First-principles data

With VASP (PBE), we obtain for a 4H-C drift layer (10 µm, 5e16 cm⁻³ doping) (remark: an upper limit) a log10 of the tunnelling current at breakdown of -20 A/cm².